Computed values

## CeO2 in #225, fluorite phase, (001)[100] shear deformation with the remaining strain components free to relax
GGA-PBEsol results
remark: not checked against measurements; in r2SCAN an instability sets in before the peak
shear strain (engineering) at peak stress: 42 %

## SnS2 in P-3m1, 1T polytype, in tension along [10-10], other stresses relaxed
r2SCAN+rVV10 results
lowest vibrational frequency of a small supercell strained 10% in tension (rigid translations removed, imaginary shown as negative): 1.48 THz
lowest vibrational frequency of a small supercell strained 12.5% in tension (rigid translations removed, imaginary shown as negative): -0.22 THz

## reaction Ru(CO)4* → Ru(CO)3* + CO* on Ru/Si-terminated CsCl-type RuSi(110) precovered with 10.3 H per nm², 0.97 nm² surface supercell
optB88-vdW//rev-vdW-DF2 results
remark: the same calculation in rev-vdW-DF2 missed its lab check on clean surfaces' barriers; the layer rearranges into a higher form than its reference, and a lower one may exist; it may split as it lands; only an estimate, as no saddle converged
Ea from the adsorbed reactant: 0.23 eV

## initially bare α-Al2O3(0001), then modified (O replaced by 2 F: 7.3 per nm²), recoil ejection of AlF from the surface, kick along the outward normal to the group AlF as a whole, which has 1 Al-O and 2 Al-F bonds to the surface and whose Al lies 0.88 Å below the highest atom, 1.37 nm² cell at 0 K, one trajectory after a recoil of 8.51 eV, the departing fragment being the kicked atoms with any ligands that hung on them, less any that have broken away
r2SCAN molecular dynamics results
force pulling the departing fragment back at t = 8.84 fs: 4.43 eV/Å
force pulling the departing fragment back at t = 19.64 fs: 4.88 eV/Å
force pulling the departing fragment back at t = 33.35 fs: 4.24 eV/Å
force pulling the departing fragment back at t = 54.24 fs: -0.24 eV/Å
force pulling the departing fragment back at t = 77.17 fs: 1.15 eV/Å
force pulling the departing fragment back at t = 112.55 fs: -1.82 eV/Å

## InGaZnO4 (R3m) with Ta on 4% of the In sites (4.9×10²⁰ cm⁻³), crystal with Ga and Zn in separate layers, periodic array of neutral dopants, at the undoped r2SCAN lattice, no spin-orbit coupling
r²SCAN results
remark: the same calculation in HSE06 missed its lab check; the Fermi level is uncertain
Fermi energy measured from the top of the valence band: 2.787 eV
upward shift of the absorption onset energy: 1.044 eV

## amorphous In-Ga oxide (In:Ga = 2:1), In atom (with a share of the trapped electrons; neighbours O at 2.11, 2.12, 2.24 and 2.39 Å; nearest metal Ga at 2.65 Å; 3.33 Å from the defect) at interstitial H (charge -1; as a hydroxyl; nearest metals In at 2.4 Å, Ga at 2.4 Å, In at 2.6 Å, In at 2.6 Å and In at 3.1 Å)
r²SCAN results
remark: not checked against measurements; a learned potential made the glass; metals trap two of the electrons, and in HSE06 such forms are almost never as stable as charge +1; includes a lasting rearrangement of the glass; without the cell's charged background, about 0.2 eV higher per unit of positive charge; with the core hole its sign may differ
In 1s binding energy shift without final-state effects, relative to the In average in the defect-free film: 0.08 eV
initial-state In 1s core-level shift (CLS) from the same atom's binding energy in the pristine structure: 0.06 eV

## ordered Hf0.5Zr0.5O2 in #7, Ta_Hf–C_O complex, polar orthorhombic polymorph, (001) planes occupied alternately by hafnium and zirconium, net charge 0, electron spin 1/2, at the oxygen position averaging 2.11 Å from 2 Hf and 1 Zr, symmetry close to C1
PBEsol on HSE06 geometries results
remark: this charge is never the stable one
total spin-up minus spin-down population of the C atoms: 0.61 electrons
total spin-up minus spin-down population of the Hf atoms: 0.01 electrons
total spin-up minus spin-down population of the O atoms: 0.28 electrons
total spin-up minus spin-down population of the Ta atoms: 0.07 electrons
total spin-up minus spin-down population of the Zr atoms: 0.02 electrons

## H_i in a-In-Mg-Zn-O (In:Mg:Zn = 3:1:2)
DD-PBE0 results
remark: a learned potential made the glass; not checked against measurements; leaves out levels buried in the valence band; some of its traps are shallow in r2SCAN, and may ionise in a larger cell
spread (standard deviation) across sites of the occupied Kohn–Sham defect state for a hydroxyl next to two trapped electrons, charge state -1: 0.37 eV

## RuAl in #221, argon atoms randomly occupying ruthenium lattice sites, 12% of Ru sites, equivalent to 6.1 per 100 total lattice sites, no thermal vibrations, isotropic average
LDA + Kubo-Greenwood on PBEsol geometries results
remark: many defects may have changed form on relaxing
electrical resistivity in the T → 0 limit: 129 μΩ-cm
residual resistivity per unit defect concentration: 21 μΩ cm per % of sites

## S_Cu at the Al-terminated θ-CuAl2(001)/O-terminated α-quartz SiO2(0001) coincidence interface, areal solute density 1/1.08 nm⁻², commensurate 3:5 surface cells, θ = 15°, ε(SiO2) = 3.5%, -0.4%
r²SCAN results
remark: not checked against measurements; an idealized interface, with no sites tried inside the SiO2; the partner has distorted; the solute relaxes over 1 Å off that site
segregation energy from its most stable form, off the lattice sites beside an empty Cu site, in bulk CuAl2 (negative if bound) (most stable site): -2.39 eV

## HfO2 in #29, Si_Hf–N_O complex, charge 0, spin 1/2, on the O site with 3 Hf at a mean 2.10 Å, about C1 symmetry, nucleus: O with 1 Si at 1.73 Å and 2 Hf at 2.19 to 2.46 Å, 2.4 Å from the atom with the most spin
r2SCAN on HSE06 geometries results
remark: this charge is never the stable one; the electron may be partly the host's own
¹⁷O quadrupolar coupling constant CQ: -3.85 MHz
spin density integrated over the atom's Voronoi cell: 0.077 electrons

## BAs in #216, Ca replacing B at the coherent twin interface with (111) twin plane, rotational twin, q = -1, referenced to the corresponding bulk site on the polar fault's low-energy side
HSE06 on r2SCAN geometries (VASP) results
remark: not checked against measurements; a lower structure may be missing; uncertain by about 0.005 eV from the potential step across the fault
segregation energy E_seg (negative if favourable) in locally hexagonal stacking, 1.1 Å from the fault centre on the anion-face side: -0.089 eV
relative energy of the site with local cubic stacking 1.7 Å from the fault midplane on the cation-face side: -0.586 eV

## 4H-SiC in #186, H_i–Ge_Si complex, quasi-cubic (k) Si site, total magnetic moment 0 μB for q = +1 and 1 μB for q = 0, metastable configuration for q = +1
HISS results
remark: one charge is never the lowest (negative U); such values missed their lab check
Franck–Condon energy EFC in final charge state +1, from the ground-state geometry of initial charge state 0: 2.99 eV

## pre-reactive complex in the gas-phase insertion reaction of IrCl(CO)3 with SiF2 to give Ir(SiClF2)(CO)3, spin singlet
ωB97X-D3(BJ) results
Ir–Cl separation for the bond that undergoes scission in the reaction: 2.43 Å
Mayer bond order of the Ir–Cl bond broken in the reaction: 0.61
Ir–Si distance (bond formed in the reaction): 2.20 Å
iridium-silicon bond order from Mayer analysis for the bond that the reaction forms: 1.21
Si–Cl distance (bond formed in the reaction): 4.19 Å
silicon-chlorine bond order from Mayer analysis for the bond that the reaction forms: 0.07

## InF3(01-12), ligand transfer F* + HBr → Br* + HF, which hands Br to a top In atom (originally bonded to 6 F), surface unit cell of 1.17 nm²
rev-vdW-DF2//r2SCAN+rVV10 results
remark: not checked against measurements
energy of the deepest well located, relative to the separated reactants: -1.58 eV
reaction energy from the strongest-bound state located to the separated products: 1.05 eV

## the aqueous cleavage of the Hf-N bond of HfF3-NH2 (a cluster model of the oxidised surface of a nitride of Hf) by HF2⁻, 3 further explicit waters, etchant at 1 mol/L, a path on which the metal first binds the new group
LC-ωPBE-D3(BJ)/SMD//B3LYP-D4 results
remark: this method missed its lab check; includes the metal's uptake of water; the metal may hold too few waters
Gibbs free energy of the reactant complex relative to the separated reactants at 25 °C: -151.6 kJ/mol
free energy of TS1 (Hf–F formation with H transfer) relative to the isolated reactants at 25 °C: -119.9 kJ/mol
Gibbs energy change at 25 °C from the separated reactants to the first intermediate (bond uncleaved, metal bearing a new group other than water): -188.4 kJ/mol
relative free energy of TS2 at 25 °C (Hf-F bond formation, separated reactants taken as zero): -159.4 kJ/mol
G(INT2) − G(separated reactants) at 25 °C (bond intact, new non-aqua ligand on the metal): -221.7 kJ/mol
free energy of the third transition state (Hf-N bond breaking) with respect to the isolated reactants at 25 °C: -171.3 kJ/mol

## β-Ga2O3 in C2/m, Fe on Ga's site next to Si on Ga's site, charge +1, spin 5/2, on the Ga site with 4 O at a mean 1.84 Å and the Ga site with 6 O at a mean 2.00 Å, about Cs symmetry, nucleus: O with 2 Ga at 1.84 Å and 1 Fe at 1.96 Å, 1.96 Å from the atom with the most spin
DD-PBE0 on HSE06 geometries results
isotropic part of the ¹⁷O hyperfine tensor: -16.3 MHz
¹⁷O dipolar hyperfine coupling T (A∥ = a_iso + 2T): -2.04 MHz
¹⁷O quadrupolar coupling constant CQ: 5.85 MHz
spin density integrated over the atom's Voronoi cell: 0.114 electrons

## NH3 adspecies on the Al termination of Ni2Al3(10-11)
rev-vdW-DF2 results
change in zero-point energy upon adsorption: 0.1 eV
Bader charge on the adsorbate (net): -0.08 e
adsorbate-induced work function change, one adsorbate per 1.21 nm²: -0.60 eV
top harmonic vibrational frequency of the adsorbed species: 3408 1/cm

## ZnO, P_O, total magnetic moment 0 μB for q = +5 and 1 μB for q = +4, metastable configuration at q = +5
r²SCAN results
remark: it has rearranged away from the named sites; the same atoms are lower as another defect; one charge is never the lowest (negative U); an unsure charge correction; such values missed their lab check
Franck–Condon energy EFC in final charge state +5, from the ground-state geometry of initial charge state +4: 1.12 eV
dimensionless Huang–Rhys coupling constant S for the defect relaxing in charge state +5 from its charge +4 geometry: 69
effective phonon energy at charge +5, +5/+4 configuration coordinate: 14 meV
effective phonon energy at charge +4, +5/+4 configuration coordinate: 15 meV

## the reaction acac* + HCOOH* → Hacac* + HCOO* on Ir(100), Hacac: acetylacetone (enol), acac: acetylacetonate
harmonic transition-state theory on r2SCAN+rVV10//rev-vdW-DF2 results
remark: the same calculation in rev-vdW-DF2 missed its lab check on barriers; the barrier may be too low, as DFT didn't follow the whole path
300 °C reverse rate constant per site at unit coverages, log10(k/s⁻¹): 6.5

## SiO2/Si3N4, N atom (bonded to 2 Si at 1.62 to 1.65 Å with an angle of 135°; 3.4 Å from the defect's centre; 2.6 Å into the amorphous Si3N4 from the interface) at a Si dangling bond (backed by two N and one O) with As in place of the Si (charge -1; spin moment 1 μB; 0.1 Å into the amorphous Si3N4 from the interface) in a stack
r2SCAN ΔSCF on HSE06 geometries results
remark: atoms' shifts narrowly missed their lab check; one small model of the interface; the mean of any spin-split line
ΔEB(N 1s) referenced to the average line position inside the a-Si3N4 layer without the defect: -2.28 eV

## amorphous GeSe2, one HCl molecule, at one cell's bottleneck, centred 1.69 Å from the nearest atom of the undisturbed glass, closest contact H to Se 2.20 Å
r2SCAN+rVV10 results
remark: not checked against measurements; a learned potential made the glass; the gas only turns or shifts at the saddle; the barrier is only a lower bound for its path; a lower path may be missing; the top is approximate, as no saddle converged
bottleneck energy of the easiest permeation path through the glass, relative to the permeant in vacuum: 0.75 eV
zero-point energy (ZPE) correction to the energy barrier for permeation: 0.04 eV

## amorphous Ga-Zn mixed oxide with a molar Ga-to-Zn ratio of 1:1, O atom (bonded to 3 Ga; 2.85 Å from the defect) at an O vacancy holding one H (charge +1; as H on metal; the missing O was bonded to 2 Ga and 1 Zn; nearest metals Ga at 1.8 Å, Zn at 2.1 Å, Ga at 2.8 Å, Zn at 2.9 Å and Ga at 3.2 Å)
LAK on r2SCAN geometries results
remark: such values missed their lab check; a learned potential made the glass
¹⁷O NMR quadrupolar coupling parameter C_Q: 5.16 MHz

## reaction RhCp(CO)2(g) + 11/8 O2(g) → Rh(s) + 3/4 CpH(g) + 5/4 CO2(g) + 2 CO(g) + 1/4 H2O(g)
r2SCAN+rVV10//rev-vdW-DF2 results
remark: this method missed its lab check, putting depositions too far uphill
reaction energy without zero-point or thermal corrections: -4.15 eV
reaction free energy ΔG(T = 200 °C, pi = 1 bar for each gas): -5.45 eV
reaction free energy ΔG(T = 300 °C, pi = 1 bar for each gas): -5.70 eV
reaction free energy ΔG(T = 400 °C, pi = 1 bar for each gas): -5.95 eV

## TiAl3 in I4/mmm, Ar trapped at a vacancy of Al, the lowest of the inequivalent Al sites, Ar next to 4 Ti and 8 Al, including the vacancy's formation, Ar taken from Ar gas, removed Al referred to the pure element
r2SCAN+rVV10 on rescaled r2SCAN geometries results
remark: not checked against measurements
dissolution energy neglecting zero-point vibrations: 6.15 eV
impurity solution energy after r2SCAN zero-point correction: 6.18 eV

## Sc(OH)2Cl + H2O → Sc(OH)3 + HCl (gas-phase protonolysis)
CCSD(T)//ωB97X-D3(BJ) results
remark: the same calculation in ωB97M-V missed its lab check on transition metals' reaction enthalpies; a structure keeps a stray imaginary mode
enthalpy of reaction at 298 K: 46.0 kJ/mol

## clean rutile GeO2(110) surface, etch step *GeF + HF(g) → *GeF-F + H (on 1 O) (HF splitting its H-F bond; once the site has reacted with 1 HF), 1.07 nm² supercell
r2SCAN+rVV10 results
remark: other bonds change too; sensitive to the slab's thickness; so low a frequency is only rough
TS imag. freq. (lower limit): 149 1/cm

## reaction CH3OH* → CH3O* + H* on Ru(10-15) precovered with 1.2 DMBD per nm², 1.69 nm² cell, dmbd: 2,3-dimethylbutadiene
r2SCAN+rVV10//rev-vdW-DF2 results
remark: the same calculation in rev-vdW-DF2 missed its lab check on clean surfaces' barriers; the clean surface's cell may differ in width
ΔΔE_TS (covered − clean, each vs. gas phase): 0.12 eV

## tetragonal SrTiO3 in I4/mcm, Os on Ti's site, charge +2, spin 1, about C1 symmetry, nucleus: Ti with 6 O at 1.88 to 2.01 Å, 3.94 Å from the atom with the most spin
HSE results
remark: hardly checked against measurements for such a metal; some of the distortion may be the host's own
⁴⁷Ti isotropic hyperfine coupling constant: 0.81 MHz
axial component of the ⁴⁷Ti hyperfine tensor, (A∥ − a_iso)/2: -0.03 MHz

## a free-standing (100) film of 8 cation layers cut from tetragonal (P42/nmc) ZrO2, indexed on a 3.6 × 3.6 × 5.2 Å cell, 2×1 cell, bare
r2SCAN+rVV10 results
remark: not checked against measurements; it may have no barrier to the lower form; only metastable
mean d(M–O_2c) on the lower-E_vac face: 2.06 Å
average Bader charge of 2-fold cation-coordinated oxygen at the lower-vacuum-level surface: -1.26 e
mean d(M–O_3c) on the lower-E_vac face: 2.17 Å
average Bader charge of 3-fold cation-coordinated oxygen at the lower-vacuum-level surface: -1.31 e

## InGaZnO4 in P2/m, N on O's site next to a vacancy of Zn, with its cations ordered, on the O site with 2 Ga + 2 Zn neighbours at a mean 1.99 Å, net spin 1 μB at charge +2 and 2 μB at charge +1, in a metastable form at charge +2
HSE results
remark: the same atoms are lower as another defect
ΔQ (+2/+1): 5.37 amu^½ Å
largest atom displacement on changing charge state, +2/+1: 0.41 Å

## free-standing monolayer 1T-PtSe2 with one Pt vacancy and one adsorbed Ga atom, relaxed adsorption geometry, approach from above, periodic sheet of 47 atoms
r2SCAN+rVV10 results
HOMO energy relative to the vacuum level on the atom's side: -4.99 eV
ε_LUMO relative to E_vac on the atom's side: -4.55 eV